Simulation summary

* Si2Ti (Cmcm), Ag diffusion via vacancies, on the Si site, paired with a V_Si, axes a < c < b: optB86b-vdW on r²SCAN geometries (remark: not checked against measurements; activation energies built on it missed their lab check) migration barrier Em (∥ [100]) 0.65 eV, upper-bound migration barrier for diffusion in the (010) plane 0.65 eV, upper bound on the barrier to 3D long-range migration, Em 2.15 eV, energy of the highest solute–vacancy exchange transition state above the lowest-energy solute–vacancy pair 0.65 eV
* originally adsorbate-free amorphous Al2O3 following an uptake of 7.2 HCl per nm², removal of one surface atom as H2O(g), periodic surface cell, 1.11 nm² in area: rev-vdW-DF2//r²SCAN+rVV10 (remark: not checked against measurements; a rebuilt layer, which a real surface needn't reach; an upper bound; one patch of a glass that a learned potential made) ΔE_removal at the most favorable site found, with any ligands drawn from the surface 1.06 eV